DFT results

r2SCAN+rVV10 predicts that methoxo(methyl)bis(methylcyclopentadienyl)hafnium adsorbed on a full inhibitor layer of ethanol (bound by EtOH + OH* → C2H5O* + H2O; 5.9 per nm²) on amorphous HfO₂ surface with an OH density of 6.7 nm⁻² (A = 1.19 nm² per cell) (remark: not checked against measurements; one patch of a glass that a learned potential made) has a molecular adsorption energy (negative if bound) of -0.84 eV. optB88-vdW//r2SCAN+rVV10 gives bis(ethylcyclopentadienyl)ruthenium adsorbed on disordered RuO₂/Ru(0001) with 3.8 OH nm⁻², a stand-in for ruthenium's native oxide (A = 1.57 nm² per cell) (remark: not checked against measurements; its electronic state is in doubt; one patch of a glass that a learned potential made) a molecular adsorption energy (negative if bound) of -1.31 eV.